First-principles data

PBEsol run on MgAl2O4 spinel (Fd-3m), In substituting for Mg, 1 in 8 finished: net spin moment of the cell = 0.926 μB, largest spin moment on one atom = 0.127 μB
r²SCAN run on FeVO4 (Pnc2), Pb substituting for Fe, 1 in 4 (remark: not the ground state) finished: net spin moment of the cell = 14.02 μB, largest spin moment on one atom = 3.983 μB
LDA run on orthorhombic ordered Mg0.625Zn0.375O (F222, orthorhombic), neutral fluorine at an interstitial site (F_{i}), calculated in a cell of 32 atoms finished: net spin moment of the cell = 1 μB, largest spin moment on one atom = 0.703 μB
r²SCAN+D3(BJ)-ATM run on monoclinic Au1 Bi1 O2 (C2/m, monoclinic), neutral bismuth on the gold site (Bi_{Au}) (site 2 of 2), calculated in a cell of 32 atoms finished: net spin moment of the cell = 1.999 μB
SCAN run on Ba2LaTaO6 (R-3), neutral La-on-Ba antisite, 30-atom cell (remark: doubtful) finished: net spin moment of the cell = 0.304 μB, largest spin moment on one atom = 0.078 μB
PBEsol run on trigonal La2 Lu1 O9 Y3 (P3m1, trigonal), neutral lanthanum vacancy (V_{La}) (site 1 of 2), calculated in a cell of 45 atoms finished: net spin moment of the cell = 3 μB, largest spin moment on one atom = 0.420 μB
EV93 run on NaNiAsO4 (R-3), H substituting for O (3-fold site), 1 in 24 finished: net spin moment of the cell = 11 μB, largest spin moment on one atom = 1.620 μB
r²SCAN run on rhombohedral B2 O6 Pt1 Sr1 (R-3, rhombohedral), germanium replacing boron (Ge_{B}), 7.14% Ge substitution finished: net spin moment of the cell = 1 μB, largest spin moment on one atom = 0.185 μB